Computed values

We ran r²SCAN+rVV10 on a slab model of the monoclinic HfO2 (-101) surface (P21/c, free-standing, 6 cation layers) (bare) (remark: the same calculation in HSE06 missed its lab check; the k-mesh can miss a band edge) and found that its IE from the bulk valence band edge (two-face mean) is 6.82 eV.

When a freestanding (111)-oriented Hf0.5Zr0.5O2 thin film 8 cation layers thick, cut from the ferroelectric orthorhombic Pca2_1 phase (polar axis c, Hf and Zr in alternate planes, in-plane lattice relaxed, with areas as cut, bare) is calculated with one-shot HSE06 on r²SCAN+rVV10 orbitals and geometries (remark: not checked against measurements; the k-mesh can miss a band edge), the ionization energy I at the face with positive polarization charge is 4.72 eV, the IE of the P⁻ face is 8.01 eV, the EA of the positively polarized surface is 2.01 eV, the EA of the negatively polarized surface is 5.30 eV and the theoretical band-gap energy (counting any surface states) is 2.71 eV.

When a freestanding (111)-oriented ZrO2 thin film 5 cation layers thick, cut from the ferroelectric orthorhombic Pca2_1 phase (polar axis c, with 3 H2O taken up on each face per 46 Å² cell) is calculated with one-shot HSE06 on r²SCAN+rVV10 orbitals and geometries (remark: not checked against measurements; sensitive to the arrangement of H; the k-mesh can miss a band edge), the ionization energy I at the face with positive polarization charge is 6.07 eV, the IE of the P⁻ face is 7.80 eV, the EA of the positively polarized surface is 1.22 eV, the EA of the negatively polarized surface is 2.95 eV and the theoretical band-gap energy (counting any surface states) is 4.85 eV.

When the 10-cation-layer rutile (P42/mnm) TiO2(001) slab in vacuum (2×2 cell, with 4 × (O replaced by NH) on each face per 84 Å² cell) is calculated with r²SCAN+rVV10 (remark: not checked against measurements; sensitive to the arrangement of H; the k-mesh can miss a band edge), the energy from the valence band maximum to the vacuum level (average of both surfaces) is 5.69 eV, the electron affinity averaged over both surfaces is 3.38 eV and the theoretical band-gap energy (counting any surface states) is 2.31 eV.